DFT results

Calculations on AgTlTe (Pnma) with r²SCAN yield an E_form of -0.27 eV/atom. In the lab, it shows a formation enthalpy of -63.6 kJ/mol (298 K, EMF).
With r²SCAN, we obtain for Li2UN2 (P-3m1) a magnetization M of 0.00 μB/atom.
With r2SCAN+U, we obtain for MnO (P-43m) a stabilization energy of the lowest collinear or noncollinear state relative to the ferromagnet of 395 meV per magnetic atom.
Calculations on ordered KI0.8Br0.2 (Immm) with r2SCAN+rVV10 yield a magnetization M of 0.00 μB/atom.